Computed values

Formula & Symmetry & Case & Theory & Surface energy [J/m²] \\
\hline
hexagonal gadolinium(II) oxide & P6_3/mmc, hexagonal & (21-30) slab & r²SCAN+rVV10 & 1.3 \\